Computed values

LAK ΔSCF on r2SCAN geometries predicts that a metal with a share of the trapped electrons at interstitial H (charge -1; with two electrons trapped on metals) in low-density non-crystalline InGaZnO₄ (mass density 5.24 g/cm³) (remark: not checked against measurements; a learned potential made the glass; some sites may ionize in a larger cell; some sites aren't minima in HSE06; most sites include a lasting rearrangement of the glass; most sites are probably less stable than at charge +1) has an In 3d ΔBE spread (1σ over the 37 selected sites that are In) of 0.38 eV.
r2SCAN ΔSCF gives a metal with a share of the trapped electrons at an O vacancy holding one H (charge -1; with two electrons trapped on metals) in a-In–Ga–Zn–O with cation ratio In:Ga:Zn = 3:1:2 (remark: not checked against measurements; a learned potential made the glass; most sites may ionize in a larger cell; some sites aren't minima in HSE06; some sites include a lasting rearrangement of the glass; most sites are probably less stable than at charge +1) an In 3d ΔBE spread (1σ over the 28 selected sites that are In) of 0.30 eV.
LAK ΔSCF on r2SCAN geometries predicts that the metal atom (of those within 4 Å) whose 1s level changes most at interstitial H (charge +1) in In₂O₃ in the amorphous state (remark: not checked against measurements; a learned potential made the glass; some sites aren't minima in HSE06; some sites include a lasting rearrangement of the glass) has an In 3d ΔBE spread (1σ over the 29 selected sites that are In) of 0.24 eV.
r2SCAN ΔSCF predicts that the nearest metal to an H on metal at an O vacancy holding two H (charge +2) in amorphous In-Ga-Zn oxide (In:Ga:Zn = 5:1:3) (remark: not checked against measurements; a learned potential made the glass; some sites include a lasting rearrangement of the glass) has an In 3d ΔBE spread (1σ over the 5 selected sites that are In) of 0.27 eV.